Simulation summary

formula	case	method	remark	ΔETS (vs. separated reactants) [eV]	activation energy from the adsorbed state [eV]	change in transition-state energy on inhibition, inhibited minus uninhibited, most favourable site on each surface [eV]	final-state energy with products adsorbed, relative to reactants at infinite separation [eV]	reaction energy to the fully separated products, referenced to the separated reactants [eV]
model SiOCH: methylated a-SiO2, 2.8 Si-CH3 nm⁻², 1.4 OH nm⁻²	reaction O-H* + RuCpEt(CO)2 → O-RuEt(CO)2* + CpH (RuCpEt(CO)2 = dicarbonyl(cyclopentadienyl)(ethyl)ruthenium) at a full inhibitor layer of acetic acid (bound by AcOH + OH* → C2H3O2* + H2O; 0.7 per nm²), 1.45 nm² surface unit cell	rev-vdW-DF2//r²SCAN+rVV10	not checked against measurements; one patch of a glass that a learned potential made; the slab may have a lower form	1.23	1.76	0.63	0.98	1.90